Simulation summary

At the r2SCAN level, BaZnGeSe4 (Ama2) shows an average volume per atom of 29 Å³/atom.

At the BSE on r²SCAN level, Ca2(CN2)F2 (P-3m1) shows a linear dichroism at the C 1s absorption edge of 21.10 Mb and a BSE depth of the lowest-energy C K-edge XAS peak below the CBM of 3.8 eV.

According to r²SCAN+rVV10, the (0001) surface of BaZnPb (P63/mmc) has a work function Φ of 1.4 eV.

According to Eliashberg theory (on r²SCAN's linear response, with PBEsol's spin-orbit correction), Ag2Au7 (P-31m) has a Sommerfeld coefficient γ (r2SCAN, SOC-corrected where applicable) of 6.97 mJ/(mol K²), an anisotropic Eliashberg Tc with the r2SCAN functional (incl. SOC correction, if any) of 0.0 K, a λep (r2SCAN, with any SOC correction) of 0.22, a r2SCAN superconducting transition temperature from isotropic Eliashberg theory including any spin-orbit correction of 0.0 K, a λ⟨ω²⟩ of 22.7 meV² and an α²F-weighted log-average phonon energy from r2SCAN, including any correction for SOC of 8.6 meV.